DFT results

compound & system & theory & remark & result \\
\hline
clean 2×1-reconstructed Si(001) surface containing rebonded SB steps & reaction SiH3CH3(g) → SiH2CH3* + H* (dissociative adsorption) at two neighbouring rebonded atoms at a step's foot (bare Si and bare Si), A = 4.73 nm² per surface cell & r²SCAN+rVV10 & this method missed its lab check on barriers; a structure isn't fully relaxed; the steps were kept buckled, though a level form with spins is lower in some methods & reverse barrier 2.09 eV \\
low-cristobalite SiO$_{2}$(101) carrying 4.9 single silanol (≡Si–OH) sites per nm² & etch step (*O)3Hf(OH) + HCl(g) → (*O)3HfCl + H2O(g) (HCl replacing OH; Hf in place of the reacting Si atom), simulation cell of 1.63 nm² & HSE06-D3(BJ)//r²SCAN+rVV10 with a ωB97M-V cluster correction & r2SCAN+rVV10 missed its lab check on barriers; a higher saddle may lie on the way; the saddle covers only a later part of the step; the saddle covers only part of the step & energy barrier for the back reaction from the adsorbed product complex 0.09 eV \\
fluorinated α-Al2O3(0001), with 5.1 terminal F and 5.1 bridging F per nm² & etch step *AlF2 + HF(g) → *AlF2-F + H (on 1 O) (HF splitting its H-F bond), 1.37 nm² cell & rev-vdW-DF2//r²SCAN+rVV10 & not checked against measurements; a higher saddle may lie on the way; other bonds change too; the product isn't quite the equation's & reverse barrier 0.28 eV \\
Si dangling bond with mixed back-bonding (two C, one N) near nitrided-SiO$_{2}$-covered 4H-SiC(11$\bar{2}$0) & 0.6 Å into the 4H-SiC from interface 2, total charge +1, reaction: Si-H + H on an anion → bare Si + H2 & HISS & one path at one site in one model; the same calculation in HSE06 missed its lab check & reverse barrier 0.46 eV \\
Si dangling bond with two Si and one O back bonds near the interface of Si(001) with a HfO$_{2}$/SiO$_{2}$ stack & 0.5 Å into the Si from interface 4, the lower (001) face of Si against SiO2, total charge +1, reaction: Si-F → bare Si + F in a nearby bond & HISS & one path at one site in one model; not checked against measurements & reverse barrier 1.37 eV \\
O dangling bond (backed by one Si) near the interface of SiO2 on Si(001) & 3.8 Å into the amorphous SiO2 from interface 1, total charge 0, reaction: O-H + H′2 → O-H′ + HH′ & r²SCAN+rVV10 & one path at one site in one model; the same calculation in HSE06 missed its lab check & reverse barrier 2.78 eV \\
Si$_{0.5}$Ge$_{0.5}$(100)-2×1 with one Cl saturating the dangling bond of each dimer atom & etch step (*Ge)2SiCl2 + HCl(g) → (*Ge)SiCl3 + *GeH (HCl breaking the Si-Ge back bond; once the site has reacted with 1 HCl), Si site with initial bond lengths Si-Cl 2.05, 2.07 Å and Si-Ge 2.40, 2.41 Å, breaking the 2.41 Å bond, 1.22 nm² cell & HSE06-D3(BJ)//r²SCAN+rVV10 with a ωB97M-V cluster correction & r2SCAN+rVV10 missed its lab check on barriers; includes the strain of a crowded layer; one random arrangement of the alloy; other bonds change too & reverse barrier 1.22 eV \\